DFT results

HSE06 gives a (101) slab of Ca3La4 (about 11 Å thick ({771} on the underlying cubic axes), with Ba for the outermost Ca) an E_vac − E_F of 2.61 eV.

r²SCAN gives the (10-10) surface of Rh5Co in P-3m1 (4.6 Å film) an E_vac − E_F of 4.81 eV.

vdW-DF2 predicts that the (010) surface of Y3FeAg in P21/m (7.6 Å film) has an E_vac − E_F of 2.34 eV.

r²SCAN+rVV10 predicts that a (10-10)-oriented surface of SrAu6Si in R-3m, No. 166 (9.7 Å film) has an E_vac − E_F of 4.29 eV.

HISS predicts that a (10-10)-oriented surface of La6AlTe2 in P-62m, No. 189 (22.4 Å film) has an E_vac − E_F of 2.98 eV.

BEEF-vdW predicts that the (10-11) surface of ScCr6Ge6 in P6/mmm (3.8 Å film) (remark: doubtful: the cells may be in different spin or electronic states, so their differences needn't come from the stated change) has an E_vac − E_F of 4.75 eV.

SCAN+rVV10 gives a (100)-oriented surface of Rh2InSn in I4/mmm, No. 139 (6.5 Å film) an E_vac − E_F of 4.67 eV.

vdW-DF3-opt1 gives a (110)-oriented surface of ScRuIn in I4mm, No. 107 (4.7 Å film) an E_vac − E_F of 4.25 eV.

LDA gives a (101)-oriented surface of AgCu2Al2 in P4/mbm, No. 127 (10.3 Å film) an E_vac − E_F of 4.77 eV.

HSE06 gives a (001)-oriented surface of BaPdGe in P213, No. 198 (10.1 Å film) an E_vac − E_F of 2.98 eV.

HSE06 predicts that a (110)-oriented surface of TiTaIr2 in P4/mmm, No. 123 (8.2 Å film) has an E_vac − E_F of 4.58 eV.

GGA-PBEsol predicts that a (001)-oriented surface of Fe3N2 in Pnma, No. 62 (16.5 Å film) has an E_vac − E_F of 4.97 eV.

GGA-PBEsol gives a (010)-oriented surface of Zr2PtGe in P21/m, No. 11 (7.8 Å film) an E_vac − E_F of 3.93 eV.

LDA predicts that a (001) slab of Mg2YNi (about 12 Å thick (on the ordered crystal's own axes)) has an E_vac − E_F of 3.37 eV.

r²SCAN gives a (100)-oriented surface of Zr6PdIn in I4/mmm, No. 139 (8.8 Å film) an E_vac − E_F of 3.78 eV.

GGA-PBEsol predicts that a (100) slab of LaPtAuAl2 (about 9 Å thick (on the ordered crystal's own axes)) has an E_vac − E_F of 3.96 eV.

GGA-PBEsol gives a (11-20) film of CoCuSn4 (about 9 Å thick ({110} on the underlying cubic axes)) an E_vac − E_F of 4.33 eV.

GGA-PBEsol predicts that a (0001)-oriented surface of Y4RuIr2 in R-3m, No. 166 (15.5 Å film) has an E_vac − E_F of 2.83 eV.

HSE06 gives a (100)-oriented surface of Ir8Cu in I4/mmm, No. 139 (4.0 Å film) an E_vac − E_F of 4.67 eV.

HSE06 gives a (001)-oriented surface of MgYPd in Pnma, No. 62 (17.1 Å film) an E_vac − E_F of 3.05 eV.

GGA-PBEsol gives the (100) surface of CaAu2In2 in I4/mmm (6.5 Å film) an E_vac − E_F of 3.82 eV.

r²SCAN+SOC gives a (001)-oriented surface of Pt2Cu in I4/mmm, No. 139 (11.2 Å film) an E_vac − E_F of 5.72 eV.

BEEF-vdW predicts that a (110)-oriented surface of RhCoNiAl3 in P4mm, No. 99 (8.2 Å film) has an E_vac − E_F of 4.96 eV.

optPBE-vdW predicts that a (110)-oriented surface of IrNi4 in I4/m, No. 87 (11.9 Å film) has an E_vac − E_F of 4.78 eV.